Simulation summary

| formula | space group | case | method | remark | result |
|---|---|---|---|---|---|
| 4H-SiC | P63mc | Al(Si)-V(C) complex, charge-state-specific ground-state geometry | r2SCAN | its two charges lie on unlike sites or axes; not checked against measurements | (+/0) thermodynamic transition level above the valence band edge 1.59 eV; pressure derivative of the (+1/0) level position above the valence-band maximum -4 meV/GPa; d[E_C − ε(+1/0)]/dP 6 meV/GPa |
| Ge–O bond cleavage in GeF3-OGe(OH)3 (a cluster model of GeO2) by HF2⁻ in aqueous solution | - | plus 3 explicit H2O, etchant conc. 1 M, proceeding associatively on a path other than the lowest found | PBE0-D3(BJ)/SMD//B3LYP-D4 | this method missed its lab check; rough, as a constrained structure stands in for a saddle | Gibbs free energy barrier at 25 °C (largest rise from the reactants or any preceding minimum) 49.5 kJ mol⁻¹ |
| amorphous In-Ga oxide (In:Ga = 1:2) | - | O atom (bonded to 2 In and 1 Ga; 3.79 Å from the defect) at an O vacancy holding one H (charge +1; as H on metal; the missing O was bonded to 3 Ga; nearest metals Ga at 1.6 Å, Ga at 2.8 Å, Ga at 2.9 Å, In at 3.1 Å and Ga at 3.5 Å) | HSE06 on r2SCAN geometries | such values missed their lab check; a learned potential made the glass | oxygen-17 quadrupolar coupling C_Q 5.89 MHz |
| reaction Pt(CH3)2(cod)* → Pt(cyclo[CH2CH2CHCHCH2CHCHCH])(CH3)2* + H* on Pt(111) | - | cod: 1,5-cyclooctadiene | harmonic transition-state theory on RPBE//rev-vdW-DF2 | it probably has a faster way to split | log10 of the reactive uptake coefficient per gas-surface collision at T = 300 °C -11.4 |
| hydroxylated (0001) surface of wurtzite ZnO with 5.6 bridging OH groups per nm² | - | N atom (in C6H18HfN3; bonded to 2 C and Hf, and to Zn of the surface; one of 2 alike) of the adsorbed product of the step O-H* + Hf(NMe2)4 → O-Hf(NMe2)3* + HNMe2, adsorption density 0.92 nm⁻² | r2SCAN on r2SCAN+rVV10 geometries | the slab has an unscreened polarization field; the product may have lower forms | difference between the highest and lowest initial-state N 1s shifts of like atoms 0.06 eV |
| CrF3(01-12) at its fivefold site | - | reaction CrCl2* + F* + SiCl4(g) → CrCl3* + SiFCl3(g) at a top Cr atom (originally bonded to 5 F), 1.27 nm² cell | r2SCAN+rVV10 | not checked against measurements; a state may be metastable | energy change on ligand uptake 0.00 eV |
| wurtzite AlN | P63mc | Be(Al)-S(N) complex, charge +1, spin 1/2, about Cs symmetry, nucleus: N with 4 Al at 1.89 Å, 2.89 Å from the atom with the most spin | r2SCAN on HSE06 geometries | - | e²Qq/h (¹⁴N) 0.20 MHz; local spin population from Voronoi analysis 0.043 electrons |
| hydroxylated α-cristobalite SiO2(101) (single silanols, 4.9 OH/nm²) | - | C atom (bonded to 3 H and O; one of 5 alike) of intact adsorbed Ta(OMe)5, adsorption density 0.61 nm⁻² | PBEsol ΔSCF on r2SCAN+rVV10 geometries | its lab check passed, but had no case like this | C 1s core-level binding energy (CLBE, from the surface's pre-adsorption vacuum level, aligned to one measured peak) 291.51 eV |
| gas-phase dissociation NbF4(OtBu)⁺ (in loosely held pieces) → NbF3(OtBu)⁺ + F | - | - | ωB97M-V//ωB97X-D3(BJ) | not checked against measurements | E_diss at 0 K 2.60 eV |
| MoSi2 | I4/mmm | point defect Cr(i) | PBEsol on r2SCAN geometries | not checked against measurements; may not be converged with the cell's size | E_sol(Cr) vs. bulk Cr 5.78 eV |
| Zn 6-atom cluster on dimerized Si(100)-(2×1) carrying a single H on every dimer atom | - | lowest-energy isomer identified, without surface reaction | r2SCAN+rVV10 | this method missed its lab check; a larger cell may hold a lower, longer shape; rests on an intact structure that is metastable against reacting with the surface | average adatom–adatom binding energy per atom of the cluster, isolated-adatom reference (positive = attractive) 0.28 eV; ΔE for detaching one adatom to infinite separation on the surface 0.44 eV; formation energy per atom relative to the bulk metal 1.13 eV; E_b/n relative to isolated gas-phase atoms (positive = bound) 0.56 eV; energy to split into supported clusters of 4 and 2 atoms 0.66 eV; energy to split into supported clusters of 3 and 3 atoms 0.53 eV |
| V_N–F complex near the Si3N4/polar GaN interface | - | interface 1, GaN (0001) (Ga face)/amorphous Si3N4, d = 1.5 Å into the Si3N4 | HSE06 | one site in one model; the defect moves or rebonds away from this site; not checked against measurements | F binding energy (positive if bound) relative to interstitial F 4.7 Å into amorphous Si3N4, Fermi level at the VBM of GaN 5.16 eV; F binding energy, E_F at the center of the GaN band gap, reference interstitial F 4.7 Å into amorphous Si3N4, positive when bound 2.08 eV; E_bind(F) referenced to F interstitial 4.7 Å deep in a-Si3N4, E_F = E_C of GaN, positive for binding 0.27 eV |
| amorphous multicomponent oxide with In, Ga and Zn cations in a mole ratio of 1:1:2 | - | O atom (bonded to 1 In, 1 Ga and 2 Zn; 2.63 Å from the defect) at an O vacancy holding one H (charge -1; as H on metal; the missing O was bonded to 1 Ga and 2 Zn; nearest metals Zn at 1.6 Å, Ga at 1.7 Å, Zn at 2.1 Å, Zn at 3.2 Å and Ga at 3.3 Å) | r2SCAN | not checked against measurements; a learned potential made the glass; it may ionize in a larger cell; metals trap two of the electrons, and in HSE06 such forms are almost never as stable as charge +1; without the cell's charged background, about 0.2 eV higher per unit of positive charge; with the core hole its sign may differ | initial-state O 1s core-level binding energy shift relative to the O average in the defect-free film -0.33 eV; O 1s BE shift (initial state only, same atom, defective minus pristine) -0.23 eV |
| gas-phase abstraction Ni(acac)2 + NH2 → Ni(CH3C(O)CHC(CH2)O)(acac) + NH3 | - | acac: acetylacetonate | ωB97X-D3(BJ) | a ground state's spin is unsure | ΔS_r(T = 298 K, P = 1 bar) -2.4 J/(mol K); zero-point energy difference (products minus reactants) 5.1 kJ mol⁻¹ |
| reactant complex of the gas-phase addition Mo((CH3)3CN)2(N(CH3)2)2 + N2H4 → Mo((CH3)3CNH)((CH3)3CN)(N(CH3)2)2(NH2NH) | - | singlet spin state | PBE0-D3(BJ)//ωB97X-D3(BJ) | not checked against measurements | enthalpy change from the free reactants at 298 K -23.5 kJ mol⁻¹ |
| TiSi2 | Fddd | randomly placed Sb atoms on Si sites, 11.9 per 100 lattice sites, or 18% of the Si sites | PBEsol | - | N(E_F) 0.23 states/(eV atom) |